Calculated properties

Crystal & Symmetry & System & Method & Remark & Result \\
\hline
MgHN & Ama2 & (110) face, 7.0 Å film & LAK & - & calculated minimum direct band gap 2.577 eV \\
InCrO3 & Pnma & - & HISS & not the ground state & calculated energy gap 4.0 eV \\
Ti4C2PSe & P-6m2 & (11-20) face, 8.0 Å film & r2SCAN & - & average nearest-neighbor distance 2.177 Å; slab thickness d between the centres of the outermost atoms 7.761 Å; minimum atomic pair distance r_min 2.026 Å \\
Zr3AlSe & Cmcm & - & LDA & - & density of electronic states g(E) within roughly 0.4 eV on either side of the Fermi level 0.620 states/eV per atom \\
IrRh2Ni2Al5 & R3m & - & HSE06 & - & formation enthalpy -1.0 eV/atom \\
CoRhNi2Cu3 & P2_1/m & - & PBEsol & - & magnetization M 0.5 μB per atom \\
Mg3RhAg2 & P4/mmm & - & PBEsol & - & lowest zone-centre optic mode frequency (negative when imaginary) 80.72 cm^-1 \\
CmPd3 & Pm-3m & (111) surface, 9.4 Å film & v2-sregTM & not the ground state & magnetization M 1.8 μB per atom \\
gallium monoxide & Immm & (010) face, 4.0 Å film & HISS & - & electron affinity (EA) 2.3 eV \\
Sn5S8Se2 & C2/m & two-dimensional structure, 2 layers & PET-MAD-S 1.6+D3(BJ) (machine-learned potential) & - & energy of cleavage 0.3 J m-2 \\
NbRu3Si2 & P4/mmm & molybdenum incorporated on the niobium sublattice, 1 in 4 & PBEsol & - & substitutional energy 0.4 eV \\
Ir2Co3Ag & P3m1 & - & HSE06 & - & calculated energy gap 0.0 eV \\